First-principles data

| Crystal | Symmetry | System | Theory | Remark | Result |
|---|---|---|---|---|---|
| PSe | P21/c | (100) surface, ending in Se over 2 P | r2SCAN+rVV10 | - | surface energy 0.14 J/m² |
| ordered Cd0.5Zn0.5Se | R3m | Li at the Zn position, in the growth that favours it most | r2SCAN+rVV10 with HSE06 band edges | - | formation energy with the Fermi level at midgap 0.04 eV |
| EuGeS3(001) surface | P-1 | terminated by 3 S, with Eu beneath | r2SCAN+rVV10 | - | magnetic moment within the atomic spheres of the uppermost Eu atoms 6.85 μ_B |
| BaCu2GeS4 | P3_121 | Ba on the Cu site | r2SCAN with HSE06 band edges | further charges may be stable | (+/−) level relative to the valence band maximum 1.79 eV; (+/−) level's depth below the conduction band minimum 0.59 eV |